Compound, Case, Theory, Remark, Initial-state Ga 1s core-level shift (CLS) from the mean Ga binding energy in the defect-free film [eV], Initial-state Ga 1s core-level binding energy shift relative to the same atom in the defect-free structure [eV]
amorphous GaZnO_x (Ga/Zn = 5/1), "Ga atom (bonded to 4 O; to 5 O without the defect; 2.71 Å from the defect) at interstitial H (charge -1; as H on metal; nearest metals Ga at 1.6 Å, Ga at 2.6 Å, Ga at 2.7 Å, Ga at 2.8 Å and Zn at 2.9 Å)", DFT (r2SCAN), "not checked against measurements; a learned potential made the glass; usually not the lowest form at this charge; without the cell's charged background, about 0.2 eV higher per unit of positive charge; with the core hole its sign may differ", 0.63, 0.54
amorphous InGaO_x (In/Ga = 1/5), "Ga atom (neighbours O at 1.85, 1.89, 2.00 and 2.04 Å; H at 1.60 Å; nearest metal Ga at 2.92 Å; 1.6 Å from the defect) at an O vacancy with one H 4.1 Å away (charge +1; as H on metal; the missing O was bonded to 3 Ga; the metals nearest to the vacant site are Ga at 2.2 Å, Ga at 2.6 Å, Ga at 2.9 Å, Ga at 3.1 Å and Ga at 3.1 Å)", DFT (r2SCAN), "not checked against measurements; a learned potential made the glass; without the cell's charged background, about 0.2 eV higher per unit of positive charge; with the core hole its sign may differ", -0.17, -0.65